* O_i near the a-HfO2/a-Al2O3 interface, 0.9 Å into the amorphous Al2O3 from interface 2, bonded to 2 O at charge +2, bonded to 2 Al + 2 Hf at charge -2: hybrid DFT (HSE06) (remark: one site in one model; a metastable level; includes a wider rearrangement of the stack; the defect moves or rebonds away from this site; not converged with the cell's size; this method missed its lab check; includes rebonding) vertical level above valence band of amorphous HfO2 (charge 0 to -1) 5.60 eV, relaxation energy after the vertical transition (charge 0 to -1) 3.68 eV, mass-weighted displacement ΔQ between the charge states (0/-1) 5.2 amu^½ Å